DFT results

According to rev-vdW-DF2, a two-dimensional (2D) nanosheet of WMoSTe₃ (Pmc2₁, orthorhombic) (1 layer) (remark: doubtful) has a VBM depth below vacuum of 4.85 eV.
According to SevenNet-0 (machine-learned potential), the point defect Ga(Pt) in NiAs-type PtSn (P6₃/mmc, hexagonal) (1 in 16) has a substitution energy E_sub of 0.75 eV.
At the r2SCAN meta-GGA level, the point defect Vac(Sb)⁰ in a sheet of SnBiSbS₄ (28-atom cell, from the pure elements) (remark: doubtful) shows a defect formation enthalpy ΔHf of 1.06 eV.
At the DFT (PBEsol) level, the (110) surface of L10 NiPd (P4/mmm) (9.4 Å film) shows a work function Φ of 5.09 eV.
At the DFT (PBEsol) level, the point defect Vac(Ba)⁰ in Ba₂NbTiO₆ (P4/mmm, tetragonal) (30-atom cell, from the pure elements) shows a defect formation enthalpy ΔHf of 4.00 eV.
According to DFT (PBEsol), orthorhombic PtSi (Pnma, orthorhombic) has an electronic density of states near the Fermi level (within about 0.4 eV) of 0.235 states/eV per atom.
At the DFT (PBEsol) level, the C40 VSi₂(0001) surface (8.5 Å film) shows a magnetic moment per atom of 0.23 μ_B/atom.
Experiment gives ZnTe (F-43m) an ionisation energy of 5.79 eV. According to DFT (PBE), the wurtzite ZnTe(112̄0) surface (8.7 Å film) has a VBM depth below vacuum of 5.39 eV.
At the r2SCAN meta-GGA level, the D019 NbCo₃(0001) surface (8.3 Å film) shows an electronic density of states near the Fermi level (within about 0.2 eV) of 1.565 states/eV per atom.
At the DFT (PBEsol) level, PbSi₂Ge₃ (Imm2, orthorhombic) shows a theoretical bandgap energy of 0.00 eV.
According to RPBE, the point defect O(N) (site 1 of 4) in HfSi₂N₄ (Cc, monoclinic) (1 in 16) (remark: doubtful) has a total spin magnetic moment of the cell of 0.027 μB and a largest on-site spin moment of 0.003 μB.
According to r2SCAN meta-GGA, ScTaO₄ (I4̄m2, tetragonal) (remark: doubtful) has a mh* (harmonic average over directions) of 1.847 m0.